formula	symmetry	system	theory	EA [eV]
3R-CuFeO2(01-12) slab	-	O-terminated, with CuFe beneath, from the bulk band edges	hybrid DFT (HSE06)	3.97
triclinic CuC5N2H5I(1 1 0) slab	P-1	I-terminated, with H beneath, from the bulk band edges	hybrid DFT (HSE06)	4.08
Sc3SbO7	C2221	(001) surface, ending in 2 O over ScSb, from the bulk band edges	hybrid DFT (HSE06)	2.16
αII-VO(PO4)	-	(0 0 1)-oriented surface, O-terminated, with 4 O beneath, from the bulk band edges	r²SCAN+rVV10	6.11
Pb5(PO4)3Cl	P63/m	(10-12) surface, ending in O (out of Pb2O) over half a plane of Pb2O2, O, half a plane of Pb2P2O2, half a plane of Pb2O2, 2 Pb (out of Pb2O) and O, from the bulk band edges	DFT (r2SCAN)	2.52
La2TeS2	P-3m1	(10-10) surface, ending in half a plane of Te over LaS, from the bulk band edges	hybrid DFT (HSE06)	3.25
triclinic C14H13AgBF4N5(0 0 1) slab	P-1	terminated by H (out of CH), with H (out of AgH), Ag (out of AgH), C (out of CH) and C beneath, from the bulk band edges	hybrid DFT (HSE06)	2.55
AgBi3O6	P2/m	(100) surface, ending in half a plane of O over Bi, from the bulk band edges	hybrid DFT (HSE06)	4.64
Ca5GeSe6	C2/m	(10-1) surface, ending in Ca5GeSe6 over Ca5GeSe6, from the bulk band edges	hybrid DFT (HSE06)	2.12
tetragonal Ru2Ge3(1 0 2) slab	-	Ge-terminated, with Ge and Ge beneath, from the bulk band edges	DFT (r2SCAN)	3.96
Ba4SrF10	I4/m	(312) surface, ending in Ba4SrF10 over Ba4SrF10, from the bulk band edges	hybrid DFT (HSE06)	-0.55
orthorhombic TcP3(0 1 1) slab	Pnma	P-terminated, with TcP2 beneath, from the bulk band edges	hybrid DFT (HSE06)	4.13
dolerophanite (Cu2O(SO4))	-	(1 0 -1)-oriented surface, O-terminated, with O and Cu beneath, from the bulk band edges	DFT (r2SCAN)	6.07
orthorhombic Ba2MnS3(0 0 1) slab	Pnma	Mn-terminated, with S beneath, from the bulk band edges	r²SCAN+rVV10	3.04
triclinic Ca(H2SO4)2(HSO4)2(0 1 1) slab	P-1	terminated by O (out of SO3), with H, SO2 (out of SO3) and O beneath, from the bulk band edges	r²SCAN+rVV10	2.40
tetragonal MgHg2CdTe4(1 1 0) slab	I-42m	Hg2Te2-terminated, with MgCdTe2 beneath, from the bulk band edges	hybrid DFT (HSE06)	4.63
AgVF6	P42/mcm	(102) surface, ending in F over F and F, from the bulk band edges	hybrid DFT (HSE06)	6.65
trigonal InAlW2O8(0001) slab	P-3m1	terminated by half a layer of In, with O beneath, from the bulk band edges	r²SCAN+U	2.37
tetragonal Mg2TiO4(1 0 0) slab	P4_122	Mg3TiO4-terminated, with 2 O and 2 Mg beneath, from the bulk band edges	DFT (r2SCAN)	3.20
orthorhombic RbLaF4(1 0 1) slab	Pnma	Rb-terminated, with F and F beneath, from the bulk band edges	hybrid DFT (HSE06)	-0.70
orthorhombic Sr3Se2S(0 1 0) slab	Immm	Sr3Se2S-terminated, with Sr3Se2S beneath, from the bulk band edges	hybrid DFT (HSE06)	1.92
tetragonal Cs3CdCl5(1 0 0) slab	I4/mcm	terminated by Cs (out of CsCl2), with 2 Cl (out of CsCl2) and CsCdCl beneath, from the bulk band edges	r²SCAN+rVV10	0.46
monoclinic As2Se3(2 0 1) slab	P2_1/m	terminated by half a layer of As16Se18, with 3 Se beneath, from the bulk band edges	r²SCAN+rVV10	4.44
trigonal Ba3P6O6N8(10-10) slab	P-3	P-terminated, with O beneath, from the bulk band edges	DFT (r2SCAN)	0.01